DFT results

With DFT (PBEsol), we obtain for rhombohedral Ag2 Sb2 Sn1 (R3̄m) a density of states within about 0.2 eV of the Fermi level of 0.481 states/eV per atom, an elastic constant C11 of 98.71 GPa, an elastic constant C12 of 53.98 GPa, an elastic constant C13 of 67.00 GPa, an elastic constant C33 of 75.50 GPa and an elastic constant C44 of 30.95 GPa. With PBEsol0+SOC, we obtain for BeZn4Te5 (I-4m2) a theoretical smallest direct gap of 2.811 eV. Calculations on tetragonal Re1 V7 (I4/mmm) with r2SCAN meta-GGA (remark: without LO-TO splitting) yield a top optical phonon of 296 cm-1. With DFT (PBEsol), we obtain for MgCu2WO6 (R3) a net moment of 0.2 μB/atom. With PET-OMat-S (machine-learned potential), we obtain for monoclinic Cs1 H6 K2 N3 (Cm) a highest zone-centre vibration of the computed cell of 3371 cm⁻¹. With PET-OMat-S (machine-learned potential), we obtain for trigonal ordered In₀.₇₅Ga₀.₂₅P (P3m1) a volume of 25 Å³/atom. Calculations on hexagonal In2 Ir1 Zn1 (P6₃/mmc) with DFT (PBEsol) yield a density of states within about 0.2 eV of the Fermi level of 0.226 states/eV per atom, a shear modulus (Hill average) of 43.07 GPa, a Young's modulus (Hill average) of 116.3 GPa, an elastic constant C11 of 194.3 GPa, an elastic constant C12 of 131.7 GPa and an elastic constant C13 of 70.78 GPa. Calculations on rhombohedral B1 Ga3 P4 (R3m) (+2% uniaxial strain along [0001], other dimensions held) with HSE06 hybrid DFT yield a theoretical smallest direct gap of 1.616 eV.